Task: estimate the GFN1-xTB (tight binding) result for AlGaP2 (P-4m2) (+0.8% uniaxial strain parallel to [100]).
Answer: strain energy per atom 0.444 meV per atom and σ_uniaxial (tensile > 0) 0.800 GPa

Q: What does DFT (LDA) give for Cu3BaO4 (Cmmm) (under biaxial strain of +3% in the (001) plane) (remark: doubtful)?
A: The strain energy per atom is 27.98 meV per atom.

Q: What does GFN1-xTB (tight binding) give for Ga3PAs2 (Cm) (-1.2% uniaxial strain parallel to [001])?
A: The strain energy per atom is 0.752 meV per atom and the σ_uniaxial (tensile > 0) is -0.865 GPa.

Task: estimate the EAM (force field) result for PbMg (Pmma) (+3% biaxial strain in (001), no Poisson relaxation) (remark: doubtful: it relaxed to a cell whose proportions differ from the given one's by over 8%).
Answer: strain energy per atom 12.60 meV per atom and direction-averaged in-plane stress σ_ip (positive for tension) 2.420 GPa

Task: estimate the DFT-PBE result for In4AlP3As2 (R3m) (-2.4% biaxial strain in the (0001) plane).
Answer: strain energy per atom 12.72 meV per atom and direction-averaged in-plane stress σ_ip (positive for tension) -3.301 GPa

Task: estimate the PET-OMAD-S (machine-learned potential) result for SiC2 (P-3m1) (under biaxial strain of -1% in the (0001) plane).
Answer: strain energy per atom 3.325 meV per atom and direction-averaged in-plane stress σ_ip (positive for tension) -5.924 GPa

Task: estimate the DFT-PBEsol result for Ni3CoGeSi3 (Pm) (+2% biaxial strain in (001), no Poisson relaxation).
Answer: strain energy per atom 12.27 meV per atom and direction-averaged in-plane stress σ_ip (positive for tension) 7.830 GPa

Task: estimate the MACE-MPA-0 (machine-learned potential) result for HfSiO4 (Fmmm) (-0.8% uniaxial strain along [010]).
Answer: strain energy per atom 0.243 meV per atom and σ_uniaxial (tensile > 0) -0.400 GPa

Task: estimate the PET-OMAD-S (machine-learned potential) result for GaScY6N8 (P2/m) (under biaxial strain of +2.4% in the (001) plane).
Answer: strain energy per atom 16.80 meV per atom and direction-averaged in-plane stress σ_ip (positive for tension) 8.108 GPa

Task: estimate the r²SCAN+D3(BJ)-ATM result for Sn7Si (P3m1) (under biaxial strain of +1.5% in the (10-10) plane).
Answer: strain energy per atom 4.563 meV per atom and direction-averaged in-plane stress σ_ip (positive for tension) 1.425 GPa

Task: estimate the DFT (LDA) result for AgLi4Cl5 (R-3m) (+1% uniaxial strain parallel to [11-20]).
Answer: strain energy per atom 0.255 meV per atom and σ_uniaxial (tensile > 0) 0.498 GPa

Task: estimate the PET-OMat-S+D3(BJ) (machine-learned potential) result for Na2CoGaO4 (C2/m) (+0.8% uniaxial strain along [010]).
Answer: strain energy per atom 0.475 meV per atom and σ_uniaxial (tensile > 0) 1.907 GPa

Q: What does SevenNet-l3i5 (machine-learned potential) give for a nanosheet of V2NiO6 (biaxial in-plane strain ε = +0.5%)?
A: The strain energy per atom is 0.204 meV per atom and the mean in-plane stress (σ_xx + σ_yy)/2 (negative in compression) is 0.382 N/m.

Task: estimate the DFT-PBEsol result for Ca3CTe (Pm-3m) (-0.75% uniaxial strain parallel to [001]).
Answer: strain energy per atom 0.346 meV per atom and σ_uniaxial (tensile > 0) -0.658 GPa

Q: What does SevenNet-l3i5 (machine-learned potential) give for Ge2Sb2Se2Te3 (Cm) (under biaxial strain of -1.5% in the (100) plane)?
A: The strain energy per atom is 3.558 meV per atom and the direction-averaged in-plane stress σ_ip (positive for tension) is -1.303 GPa.

Q: What does Tersoff (force field) give for 6H-SiC (P63mc) (+3% uniaxial strain along [0001], other dimensions held)?
A: The strain energy per atom is 15.18 meV per atom and the σ_uniaxial (tensile > 0) is 15.30 GPa.

Q: What does DFT-r2SCAN give for Ge2BiSb3Te8 (Cm) (-1.5% uniaxial strain along [010])?
A: The strain energy per atom is 0.137 meV per atom.

Q: What does PBE+D3 give for a sheet of Ga2SeS (+4% biaxial strain in its plane)?
A: The strain energy per atom is 25.56 meV per atom and the mean in-plane stress (σ_xx + σ_yy)/2 (negative in compression) is 3.063 N/m.

Task: estimate the PET-OMat-S (machine-learned potential) result for beta-Si3N4 (+1% uniaxial strain parallel to [1-100]).
Answer: strain energy per atom 1.014 meV per atom and σ_uniaxial (tensile > 0) 3.141 GPa

Task: estimate the MACE-MPA-0 (machine-learned potential) result for Cu8NiPt3 (Pmmm) (-0.75% uniaxial strain parallel to [100]).
Answer: strain energy per atom 0.194 meV per atom and σ_uniaxial (tensile > 0) -0.630 GPa

Q: What does PET-OMAD-S (machine-learned potential) give for MoN (P63/mmc) (under biaxial strain of -2.4% in the (0001) plane)?
A: The strain energy per atom is 22.32 meV per atom and the direction-averaged in-plane stress σ_ip (positive for tension) is -15.92 GPa.

Q: What does DFT-PBEsol give for a sheet of WMoTe4 (+1.6% biaxial strain in its plane)?
A: The strain energy per atom is 6.087 meV per atom and the mean in-plane stress (σ_xx + σ_yy)/2 (negative in compression) is 1.676 N/m.

Task: estimate the DFT-PBE result for Zn3MgO4 (Pmm2) (under biaxial strain of +1.5% in the (001) plane).
Answer: strain energy per atom 1.707 meV per atom and direction-averaged in-plane stress σ_ip (positive for tension) 1.423 GPa

Q: What does PET-OMAD-S (machine-learned potential) give for cubic TiBaO3 (-3.6% uniaxial strain parallel to [111])?
A: The strain energy per atom is 16.02 meV per atom and the σ_uniaxial (tensile > 0) is -11.48 GPa.